Relaxed structures from a DFT study of Sb on Y's site in YAl3N4 (Cm)

They can include metastable forms and reference structures, such as a clean host or a free molecule. Learned potentials proposed many of the starting structures, and made any amorphous part.

A periodic cell (Al27N36SbY8, charge -2), relaxed in r2SCAN with forces of up to 0.20 eV/Å left:
72
Lattice="0 -9.8123 0 9.1326 0 5.0285 -8.6343 -4.9061 5.0669" pbc="T T T"
N 0.147 -4.861 1.311
N 0.165 -1.342 1.262
N 0.21 -8.165 1.556
Al 1.839 -4.888 2.116
Al 1.834 -1.489 2.171
Al 1.878 -8.189 2.291
Al -1.312 -11.344 2.438
N 2.898 -9.775 2.414
Al -1.361 -4.882 2.416
Al -1.333 -8.178 2.516
Al 4.755 -9.821 2.646
N -1.242 -3.228 3.371
N -1.244 -9.784 3.515
N 4.925 -8.117 3.49
N -1.27 -6.483 3.458
N 4.692 -4.918 3.484
N 4.858 -1.733 3.492
N -4.672 -9.823 3.949
N -4.636 -6.572 3.889
N -4.634 -3.285 3.896
N 1.128 -11.469 3.987
Al -5.638 -4.939 4.035
N 1.273 -4.893 3.988
N 1.193 -8.111 4.129
Al -5.541 -8.17 4.447
Al -5.533 -11.486 4.456
Al 0.35 -9.79 4.546
Al 6.47 -8.218 4.513
Al 0.336 -6.508 4.518
Al 6.346 -4.924 4.477
Al 0.338 -3.276 4.471
Al 6.412 -1.664 4.515
Y 3.254 -8.306 4.864
Y 3.171 -1.585 4.852
Sb -8.089 -14.442 5.04
Y -8.571 -11.532 5.093
Y -2.771 -9.831 5.063
Y -8.569 -8.044 5.085
Y -2.761 -6.549 5.092
Y -2.72 -3.302 5.052
Y 3.191 -4.944 5.181
N 3.367 -9.856 6.336
N 3.442 -6.766 6.266
N 3.394 -3.123 6.279
N -2.571 -11.46 6.393
N -2.582 -8.218 6.416
N -2.545 -4.918 6.415
N 0.089 -9.833 6.549
N 6.107 -8.217 6.532
N -5.848 -8.123 6.543
N 0.032 -6.593 6.494
N 5.993 -4.916 6.475
N 0.037 -3.256 6.472
N 6.085 -1.621 6.524
N -5.805 -11.458 6.577
Al 5.06 -9.832 7.094
Al 5.094 -6.629 7.063
Al 5.071 -3.209 7.066
Al -0.872 -11.458 7.159
Al -0.877 -8.209 7.164
Al -0.828 -4.936 7.21
Al 1.861 -6.688 7.287
Al 1.825 -3.213 7.343
Al 1.894 -9.84 7.466
Al -4.002 -11.453 7.565
Al -4.037 -8.2 7.561
N 2.109 -4.971 7.803
N 2.007 -11.462 8.448
N 1.986 -8.204 8.443
N -1.355 -11.431 9.04
N -1.354 -8.228 9.049
N -1.425 -4.978 9.024

A periodic cell (Al27N36SbY8, charge -2, atomic moments summing to 1.1 μB), relaxed in r2SCAN with forces of up to 0.21 eV/Å left:
72
Lattice="0 -9.8123 0 9.1326 0 5.0285 -8.6343 -4.9061 5.0669" pbc="T T T"
N 0.148 -4.907 1.301
N 0.137 -8.346 1.427
N 0.133 -1.469 1.424
Al 1.834 -4.906 2.119
Al 1.814 -8.26 2.22
Al 1.809 -1.555 2.218
N 2.875 -9.816 2.28
Al -1.352 -4.906 2.419
Al -1.337 -11.392 2.504
Al -1.336 -8.23 2.502
Al 4.713 -9.812 2.599
N -1.26 -6.528 3.431
N -1.259 -3.284 3.431
N 4.912 -8.14 3.493
N 4.69 -4.906 3.499
N 4.911 -1.673 3.491
N -1.275 -9.811 3.553
N -4.671 -9.809 3.949
N -4.636 -6.539 3.894
N -4.635 -3.264 3.89
Al -5.643 -4.902 3.976
N 1.273 -4.906 3.993
N 1.155 -11.478 4.053
N 1.159 -8.144 4.055
Al -5.536 -11.469 4.445
Al -5.537 -8.151 4.445
Al 6.452 -8.176 4.537
Al 0.34 -6.525 4.498
Al 6.35 -4.904 4.493
Al 0.341 -3.285 4.499
Al 6.452 -1.634 4.535
Al 0.33 -9.811 4.559
Y 3.211 -1.539 4.849
Y 3.213 -8.267 4.854
Sb -8.167 -4.906 4.918
Y -2.746 -13.095 5.084
Y -8.549 -11.59 5.093
Y -2.791 -9.812 5.097
Y -8.548 -8.038 5.09
Y -2.741 -6.527 5.086
Y 3.177 -4.905 5.228
N 3.364 -9.812 6.324
N 3.44 -6.764 6.265
N 3.437 -3.048 6.256
N -2.576 -11.444 6.424
N -2.58 -8.18 6.424
N -2.519 -4.904 6.443
N 6.094 -8.212 6.534
N 0.042 -6.581 6.484
N 5.992 -4.904 6.484
N 0.044 -3.228 6.485
N 6.096 -1.599 6.533
N -5.836 -11.486 6.571
N 0.087 -9.81 6.558
N -5.837 -8.138 6.571
Al 5.052 -9.812 7.097
Al 5.092 -6.623 7.064
Al 5.089 -3.184 7.062
Al -0.87 -11.435 7.173
Al -0.873 -8.187 7.17
Al -0.791 -4.904 7.193
Al 1.857 -6.657 7.32
Al 1.858 -3.148 7.317
Al 1.897 -9.811 7.465
Al -4.018 -11.448 7.581
Al -4.022 -8.177 7.58
N 2.18 -4.901 7.669
N 2.008 -11.425 8.436
N 2.009 -8.196 8.435
N -1.353 -11.418 9.059
N -1.351 -8.202 9.058
N -1.302 -4.904 9.075

A periodic cell (Al27N36SbY8, charge -1, atomic moments summing to 0.5 μB), relaxed in r2SCAN with forces of up to 0.22 eV/Å left:
72
Lattice="0 -9.8123 0 9.1326 0 5.0285 -8.6343 -4.9061 5.0669" pbc="T T T"
Y 0.007 -6.694 0.009
Y 0.008 -3.136 0.008
N 0.144 -4.915 1.238
N 0.247 -8.378 1.367
N 0.243 -1.452 1.367
Al 1.829 -4.914 2.029
Al 1.949 -8.26 2.099
Al 1.949 -1.567 2.096
Al -1.284 -8.238 2.432
Al -1.308 -4.914 2.384
Al -1.286 -1.59 2.432
N -1.155 -6.565 3.357
N 4.708 -4.916 3.409
N -1.155 -3.264 3.357
N -1.224 -9.821 3.486
N 4.613 -8.092 3.452
N 4.616 -1.741 3.45
N 6.667 -0.01 3.675
N 1.299 -4.915 3.917
N -4.627 -9.818 3.97
N 1.297 -8.195 3.97
N -4.613 -6.562 3.976
N -4.613 -3.263 3.976
N 1.295 -1.637 3.967
Al 6.269 -8.153 4.431
Al 0.423 -6.551 4.438
Al 6.333 -4.915 4.438
Al 0.424 -3.279 4.435
Al 6.268 -1.68 4.431
Al -5.52 -11.452 4.482
Al 0.405 -9.822 4.486
Al -5.521 -8.186 4.482
Al -5.446 -4.914 4.601
Y -2.663 -6.594 4.98
Y 3.226 -4.911 5.024
Y -2.663 -3.239 4.983
Y 3.191 -11.465 5.085
Y -2.719 -9.823 5.086
Y 3.192 -8.172 5.089
N -2.579 -4.918 6.221
N -2.568 -11.473 6.41
N 3.367 -9.82 6.415
N -2.568 -8.173 6.409
N 3.339 -6.512 6.42
N 3.342 -3.31 6.42
N -5.832 -11.454 6.494
N 0.105 -9.822 6.524
N -5.834 -8.186 6.493
N 6.042 -8.181 6.499
N 0.101 -6.534 6.508
N 6.023 -4.913 6.493
N 0.103 -3.297 6.512
N 6.045 -1.645 6.498
N -5.662 -4.913 6.589
Al 5.08 -9.819 7.127
Al 5.059 -6.538 7.133
Al -0.932 -4.917 7.096
Al 5.06 -3.286 7.134
Al -0.865 -11.465 7.156
Al -0.865 -8.178 7.156
Al -4.08 -11.443 7.493
Al 1.872 -9.82 7.524
Al -4.079 -8.201 7.492
Al 1.862 -6.534 7.549
Al 1.865 -3.29 7.548
Al -3.797 -4.915 7.645
N 1.999 -11.453 8.49
N 1.999 -8.186 8.488
N 2.093 -4.91 8.592
N -1.431 -11.446 9.013
N -1.431 -8.196 9.013
Sb 0.402 -4.919 9.892

A periodic cell (Al27N36SbY8, charge -2), relaxed in r2SCAN with forces of up to 0.31 eV/Å left:
72
Lattice="0 -9.8123 0 9.1326 0 5.0285 -8.6343 -4.9061 5.0669" pbc="T T T"
Y 0.009 -6.765 0.007
N 0.13 -4.918 1.207
N 0.253 -8.369 1.413
N 0.238 -1.443 1.39
Al 1.807 -4.915 2.008
Al 1.936 -8.266 2.106
Al 1.93 -1.555 2.094
Al -1.267 -8.244 2.435
Al -1.301 -4.915 2.369
Al -1.271 -1.581 2.432
N -1.161 -6.558 3.36
N 4.694 -4.917 3.415
N -1.156 -3.268 3.353
N -1.227 -9.821 3.511
N 4.613 -8.085 3.457
N 4.615 -1.75 3.452
N 6.626 -0.012 3.669
N 1.293 -4.916 3.904
N -4.624 -9.817 3.972
N 1.305 -8.196 3.999
N -4.599 -6.567 3.986
N -4.594 -3.252 3.982
N 1.296 -1.634 3.984
Al 6.288 -8.152 4.431
Al 0.419 -6.555 4.431
Al 6.327 -4.917 4.442
Al 0.423 -3.277 4.428
Al 6.283 -1.687 4.427
Al -5.516 -11.45 4.489
Al 0.407 -9.82 4.501
Al -5.52 -8.185 4.485
Al -5.437 -4.909 4.604
Y -2.652 -6.596 4.986
Y 3.21 -4.91 5.032
Y -2.647 -3.233 4.985
Y 3.194 -11.459 5.085
Y -2.727 -9.828 5.094
Y 3.2 -8.176 5.101
Y -8.628 -7.987 5.065
N -2.578 -4.916 6.223
N -2.568 -11.473 6.42
N 3.375 -9.823 6.422
N -2.573 -8.178 6.416
N 3.335 -6.515 6.425
N 3.346 -3.3 6.416
N -5.826 -11.45 6.494
N 0.106 -9.823 6.538
N -5.835 -8.187 6.491
N 6.04 -8.18 6.507
N 0.089 -6.54 6.48
N 6.015 -4.913 6.495
N 0.098 -3.294 6.49
N 6.048 -1.645 6.503
N -5.649 -4.912 6.597
Al 5.088 -9.819 7.129
Al 5.055 -6.538 7.14
Al -0.929 -4.924 7.098
Al 5.062 -3.283 7.136
Al -0.865 -11.465 7.168
Al -0.868 -8.179 7.164
Al -4.086 -11.442 7.498
Al 1.88 -9.821 7.534
Al -4.09 -8.204 7.495
Al 1.843 -6.527 7.57
Al 1.863 -3.289 7.559
Al -3.797 -4.915 7.652
N 2.014 -11.451 8.491
N 2.012 -8.19 8.487
N 2.164 -4.902 8.541
N -1.444 -11.435 9.016
N -1.446 -8.211 9.013
Sb 0.361 -4.945 9.712

A periodic cell (Al27N36SbY8, charge -1, net moment 1 μB), relaxed in HSE06 with forces of up to 0.15 eV/Å left:
72
Lattice="0 -9.8123 0 9.1326 0 5.0285 -8.6343 -4.9061 5.0669" pbc="T T T"
Y 0.005 -6.686 0.006
Y 0.005 -3.143 0.004
N 0.141 -4.915 1.233
N 0.252 -8.376 1.355
N 0.25 -1.453 1.354
Al 1.829 -4.914 2.025
Al 1.952 -8.258 2.1
Al 1.952 -1.57 2.099
Al -1.28 -8.243 2.427
Al -1.307 -4.918 2.383
Al -1.279 -1.59 2.426
N -1.156 -6.57 3.357
N 4.702 -4.918 3.412
N -1.155 -3.264 3.356
N -1.221 -9.823 3.484
N 4.609 -8.09 3.453
N 4.611 -1.746 3.453
N 6.645 -0.007 3.663
N 1.302 -4.913 3.915
N -4.624 -9.818 3.972
N 1.301 -8.194 3.972
N -4.609 -6.561 3.978
N -4.608 -3.262 3.976
N 1.298 -1.634 3.971
Al 6.267 -8.152 4.427
Al 0.423 -6.549 4.435
Al 6.329 -4.914 4.437
Al 0.424 -3.278 4.434
Al 6.267 -1.676 4.426
Al -5.519 -11.452 4.483
Al 0.404 -9.819 4.489
Al -5.519 -8.186 4.483
Al -5.438 -4.912 4.607
Y -2.659 -6.593 4.978
Y 3.223 -4.912 5.026
Y -2.658 -3.241 4.98
Y 3.191 -11.467 5.089
Y -2.714 -9.822 5.083
Y 3.192 -8.17 5.09
N -2.58 -4.918 6.218
N -2.567 -11.473 6.402
N 3.366 -9.82 6.411
N -2.568 -8.173 6.402
N 3.331 -6.513 6.422
N 3.336 -3.312 6.422
N -5.832 -11.452 6.492
N 0.102 -9.82 6.527
N -5.833 -8.187 6.492
N 6.04 -8.182 6.499
N 0.1 -6.532 6.509
N 6.017 -4.914 6.496
N 0.103 -3.296 6.512
N 6.044 -1.644 6.497
N -5.672 -4.914 6.588
Al 5.081 -9.819 7.127
Al 5.057 -6.541 7.133
Al -0.934 -4.916 7.099
Al 5.06 -3.284 7.132
Al -0.864 -11.466 7.157
Al -0.865 -8.174 7.157
Al -4.076 -11.444 7.491
Al 1.874 -9.822 7.525
Al -4.076 -8.204 7.491
Al 1.859 -6.536 7.558
Al -3.795 -4.917 7.647
Al 1.864 -3.294 7.556
N 1.996 -11.455 8.496
N 1.997 -8.189 8.495
N 2.09 -4.913 8.617
N -1.429 -11.443 9.014
N -1.43 -8.196 9.014
Sb 0.41 -4.916 9.908

A periodic cell (Al27N36SbY8, charge -2), relaxed in HSE06:
72
Lattice="0 -9.8123 0 9.1326 0 5.0285 -8.6343 -4.9061 5.0669" pbc="T T T"
N 0.168 -1.345 1.248
N 0.146 -4.864 1.303
N 0.211 -8.167 1.558
Al 1.839 -4.888 2.115
Al 1.837 -1.49 2.167
Al 1.88 -8.183 2.292
Al -1.308 -11.346 2.437
N 2.893 -9.773 2.431
Al -1.356 -4.886 2.415
Al -1.332 -8.18 2.524
Al 4.755 -9.823 2.65
N -1.241 -3.233 3.372
N -1.243 -9.789 3.518
N 4.914 -8.115 3.492
N -1.27 -6.485 3.463
N 4.69 -4.918 3.489
N 4.85 -1.74 3.495
N -4.632 -6.569 3.893
N -4.621 -3.281 3.893
N 1.134 -11.472 3.981
N -4.674 -9.823 3.951
Al -5.629 -4.932 4.025
N 1.279 -4.892 3.989
N 1.198 -8.107 4.128
Al -5.544 -8.167 4.443
Al -5.535 -11.49 4.452
Al 0.358 -9.791 4.545
Al 6.464 -8.218 4.506
Al 0.337 -6.507 4.522
Al 6.344 -4.921 4.478
Al 0.341 -3.276 4.47
Al 6.409 -1.66 4.507
Y 3.253 -8.303 4.875
Y 3.171 -1.587 4.858
Y -2.714 -3.299 5.049
Sb -8.1 -14.44 5.063
Y -8.574 -11.527 5.096
Y -2.77 -9.832 5.064
Y -8.57 -8.053 5.085
Y -2.759 -6.548 5.09
Y 3.197 -4.941 5.18
N 3.367 -9.858 6.338
N 3.445 -6.76 6.267
N 3.395 -3.125 6.279
N -2.576 -11.462 6.389
N -2.587 -8.217 6.41
N -2.554 -4.916 6.404
N 0.089 -9.834 6.544
N 6.111 -8.216 6.533
N -5.851 -8.125 6.541
N 0.026 -6.593 6.495
N 5.996 -4.915 6.475
N 0.033 -3.253 6.471
N 6.089 -1.617 6.524
N -5.804 -11.451 6.578
Al 5.062 -9.831 7.096
Al 5.1 -6.63 7.065
Al 5.077 -3.205 7.061
Al -0.874 -11.456 7.157
Al -0.879 -8.212 7.16
Al -0.833 -4.934 7.212
Al 1.861 -6.689 7.286
Al 1.823 -3.221 7.343
Al 1.894 -9.844 7.468
Al -4.002 -11.451 7.567
Al -4.036 -8.205 7.561
N 2.12 -4.976 7.8
N 1.98 -8.207 8.448
N 1.999 -11.466 8.457
N -1.354 -11.429 9.04
N -1.351 -8.227 9.047
N -1.448 -4.974 9.012

A periodic cell (Al27N36SbY8, charge -1, net moment 1 μB), relaxed in DD-RSH-CAM with forces of up to 0.21 eV/Å left:
72
Lattice="0 -9.8123 0 9.1326 0 5.0285 -8.6343 -4.9061 5.0669" pbc="T T T"
Y 0.002 -6.684 0.002
N 0.14 -4.915 1.235
N 0.252 -8.372 1.352
N 0.249 -1.455 1.351
Al 1.827 -4.914 2.025
Al 1.949 -8.257 2.098
Al 1.949 -1.571 2.096
Al -1.276 -8.242 2.427
Al -1.304 -4.918 2.385
Al -1.276 -1.591 2.427
N -1.154 -6.57 3.359
N 4.701 -4.918 3.414
N -1.153 -3.264 3.358
N -1.214 -9.823 3.481
N 4.614 -8.088 3.452
N 4.615 -1.747 3.452
N 6.639 -0.007 3.662
N 1.303 -4.913 3.915
N -4.623 -9.818 3.97
N 1.302 -8.194 3.97
N -4.61 -6.561 3.979
N -4.609 -3.262 3.977
N 1.3 -1.633 3.969
Al 6.267 -8.154 4.421
Al 0.423 -6.55 4.432
Al 6.326 -4.914 4.433
Al 0.424 -3.277 4.43
Al 6.268 -1.674 4.421
Al -5.518 -11.451 4.481
Al 0.406 -9.819 4.486
Al -5.519 -8.187 4.481
Al -5.439 -4.912 4.605
Y -2.66 -6.593 4.98
Y 3.221 -4.912 5.029
Y -2.659 -3.24 4.982
Y 3.193 -11.469 5.086
Y -2.711 -9.822 5.077
Y 3.193 -8.169 5.089
Y -8.632 -8.051 5.067
N -2.579 -4.918 6.219
N -2.569 -11.47 6.399
N 3.365 -9.82 6.406
N -2.57 -8.176 6.398
N 3.329 -6.514 6.423
N 3.333 -3.311 6.422
N -5.831 -11.451 6.495
N 0.101 -9.82 6.53
N -5.832 -8.188 6.495
N 6.037 -8.181 6.503
N 0.097 -6.532 6.513
N 6.015 -4.914 6.501
N 0.101 -3.295 6.517
N 6.041 -1.645 6.501
N -5.679 -4.914 6.588
Al 5.076 -9.819 7.125
Al 5.052 -6.541 7.134
Al -0.937 -4.916 7.103
Al 5.055 -3.285 7.134
Al -0.87 -11.465 7.155
Al -0.871 -8.175 7.155
Al -4.072 -11.443 7.493
Al 1.88 -9.822 7.523
Al -4.071 -8.204 7.493
Al 1.862 -6.538 7.561
Al -3.786 -4.917 7.649
Al 1.867 -3.292 7.559
N 2 -11.453 8.498
N 2.001 -8.192 8.498
N 2.091 -4.913 8.621
N -1.431 -11.442 9.013
N -1.433 -8.198 9.013
Sb 0.425 -4.917 9.919

A periodic cell (Al27N36SbY8, charge -2), relaxed in DD-RSH-CAM with forces of up to 0.14 eV/Å left:
72
Lattice="0 -9.8123 0 9.1326 0 5.0285 -8.6343 -4.9061 5.0669" pbc="T T T"
N 0.147 -4.87 1.301
N 0.179 -1.355 1.262
N 0.222 -8.176 1.552
Al 1.836 -4.893 2.117
Al 1.84 -1.499 2.193
Al 1.881 -8.188 2.309
Al -1.307 -11.347 2.44
Al -1.35 -4.884 2.416
N 2.891 -9.779 2.454
Al -1.323 -8.18 2.517
Al 4.757 -9.82 2.652
N -1.24 -3.232 3.376
N -1.247 -9.787 3.515
N 4.904 -8.108 3.493
N -1.267 -6.486 3.458
N 4.7 -4.916 3.49
N 4.845 -1.739 3.497
N -4.664 -9.821 3.949
N -4.63 -6.571 3.888
N -4.625 -3.279 3.89
N 1.134 -11.473 3.999
Al -5.626 -4.933 4.004
N 1.277 -4.894 3.992
N 1.195 -8.11 4.137
Al -5.534 -11.484 4.439
Al -5.542 -8.169 4.435
Al 0.347 -9.793 4.545
Al 6.454 -8.218 4.496
Al 0.335 -6.511 4.52
Al 6.353 -4.922 4.472
Al 0.339 -3.278 4.47
Al 6.405 -1.659 4.5
Y 3.248 -8.3 4.876
Y 3.171 -1.59 4.86
Y -2.72 -3.298 5.049
Sb -8.092 -14.457 5.075
Y -8.578 -11.53 5.093
Y -2.768 -9.827 5.064
Y -8.568 -8.057 5.086
Y -2.76 -6.551 5.086
Y 3.195 -4.937 5.176
N 3.368 -9.856 6.334
N 3.444 -6.758 6.258
N 3.397 -3.123 6.271
N -2.575 -11.458 6.384
N -2.584 -8.214 6.408
N -2.565 -4.917 6.394
N 0.089 -9.833 6.548
N 6.112 -8.214 6.536
N -5.849 -8.129 6.547
N 0.028 -6.59 6.497
N 5.998 -4.914 6.472
N 0.031 -3.255 6.475
N 6.09 -1.62 6.529
N -5.807 -11.459 6.585
Al 5.06 -9.831 7.091
Al 5.095 -6.63 7.059
Al 5.073 -3.205 7.061
Al -0.877 -11.456 7.155
Al -0.879 -8.207 7.162
Al -0.849 -4.935 7.21
Al 1.868 -6.675 7.287
Al 1.827 -3.22 7.335
Al 1.902 -9.838 7.471
Al -3.996 -11.446 7.566
Al -4.025 -8.203 7.566
N 2.123 -4.966 7.8
N 1.982 -8.198 8.448
N 1.997 -11.464 8.456
N -1.35 -11.434 9.038
N -1.346 -8.223 9.048
N -1.473 -4.971 9

A periodic cell (Al27N36SbY8, charge -2, net moment 2 μB), relaxed in DD-RSH-CAM with forces of up to 0.13 eV/Å left:
72
Lattice="0 -9.8123 0 9.1326 0 5.0285 -8.6343 -4.9061 5.0669" pbc="T T T"
N 0.147 -4.906 1.295
N 0.13 -8.339 1.428
N 0.129 -1.473 1.427
Al 1.83 -4.905 2.123
Al 1.807 -8.258 2.22
Al 1.807 -1.553 2.219
N 2.865 -9.812 2.315
Al -1.341 -4.908 2.422
Al -1.338 -11.395 2.512
Al -1.338 -8.232 2.51
Al 4.709 -9.813 2.603
N -1.258 -6.528 3.439
N -1.26 -3.288 3.44
N 4.906 -8.139 3.495
N 4.697 -4.908 3.504
N 4.907 -1.675 3.495
N -1.275 -9.813 3.559
N -4.67 -9.807 3.949
N -4.625 -6.54 3.889
Al -5.631 -4.904 3.948
N -4.627 -3.263 3.883
N 1.155 -11.48 4.049
N 1.277 -4.905 3.997
N 1.159 -8.14 4.051
Al -5.539 -11.472 4.43
Al -5.54 -8.146 4.433
Al 6.448 -8.173 4.528
Al 0.34 -6.525 4.498
Al 6.352 -4.904 4.492
Al 0.34 -3.284 4.498
Al 6.448 -1.634 4.528
Al 0.333 -9.81 4.556
Y 3.211 -8.264 4.854
Y 3.21 -1.542 4.85
Sb -8.195 -4.907 4.967
Y -2.745 -13.096 5.082
Y -8.546 -11.583 5.092
Y -2.792 -9.813 5.101
Y -8.544 -8.041 5.092
Y -2.74 -6.529 5.084
Y 3.184 -4.906 5.222
N 3.366 -9.813 6.317
N 3.441 -6.757 6.259
N 3.438 -3.055 6.252
N -2.58 -11.447 6.417
N -2.58 -8.179 6.419
N -2.53 -4.905 6.434
N 0.042 -13.039 6.486
N 6.097 -8.212 6.534
N 0.041 -6.578 6.486
N 5.999 -4.904 6.484
N 6.098 -1.599 6.534
N -5.839 -11.48 6.575
N 0.081 -9.809 6.554
N -5.837 -8.142 6.577
Al 5.05 -9.81 7.094
Al 5.093 -6.625 7.057
Al 5.091 -3.183 7.055
Al -0.873 -11.435 7.168
Al -0.873 -8.183 7.17
Al -0.798 -4.903 7.192
Al 1.863 -6.654 7.322
Al 1.862 -3.156 7.316
Al 1.902 -9.813 7.459
Al -4.01 -11.446 7.584
Al -4.011 -8.181 7.586
N 2.194 -4.904 7.66
N 2.004 -11.426 8.436
N 2.005 -8.201 8.436
N -1.346 -11.418 9.058
N -1.346 -8.2 9.06
N -1.312 -4.902 9.07
